Ge(111):Cl with one Cl on every top-layer Ge atom, plus 6.4 adsorbed Cl per nm², 1.25 nm² cell / HSE06//r²SCAN+rVV10 (remark: a rebuilt layer, which a real surface needn't reach; r2SCAN+rVV10 missed its lab check on level shifts) / modification-induced vacuum level shift, measured against the potential deep inside the slab: -0.05 eV
4H-SiC(000-1):H (one H per top C atom) following adsorption of 2.0 O per square nanometre, 0.98 nm² cell / RPBE//r²SCAN+rVV10 (remark: a rebuilt layer, which a real surface needn't reach; on the hexagonally stacked one of this polytype's two terraces; r2SCAN+rVV10 missed its lab check on level shifts) / modification-induced vacuum level shift, measured against the potential deep inside the slab: 0.52 eV
initially clean Si(100)-p(2×2) with buckled dimers after adsorption of 3.4 N atoms per nm², 1.18 nm² cell / rev-vdW-DF2//r²SCAN+rVV10 (remark: a rebuilt layer, which a real surface needn't reach; r2SCAN+rVV10 missed its lab check on level shifts) / modification-induced vacuum level shift, measured against the potential deep inside the slab: -0.13 eV